First-principles data

a Si vacancy near the interface of Al2O3 on 4H-SiC(0001) (1.4 Å into the 4H-SiC from interface 2, the C face, (000-1), of 4H-SiC against Al2O3, at a site bonded to 4 C) was studied in HSE (remark: one site in one model; a metastable level; the defect moves or rebonds away from this site; includes a wider rearrangement of the stack; not converged with the cell's size; this method missed its lab check; includes rebonding), where its optical transition level for charge +2 → +1 above EV of 4H-SiC equals 2.20 eV, its optical transition level for charge +1 → +2 above EV of 4H-SiC equals 0.95 eV, its E(q = +2, geometry of q = +1) − E(q = +2, relaxed geometry) equals 2.06 eV and its configuration coordinate displacement ΔQ for the +2/+1 transition equals 12.1 amu^½ Å.
Si on C's site near the interface of nitrided SiO2 on the polar faces of 4H-SiC (3.8 Å into the 4H-SiC from interface 1, the Si face, (0001), of 4H-SiC against nitrided SiO2, at a site bonded to 4 Si) was studied in HSE (remark: one site in one model; one charge is only metastable; this method missed its lab check), where its optical transition level for charge +2 → +1 above EV of 4H-SiC equals 0.04 eV, its E(q = +1, geometry of q = +2) − E(q = +1, relaxed geometry) equals 0.33 eV and its configuration coordinate displacement ΔQ for the +2/+1 transition equals 1.0 amu^½ Å.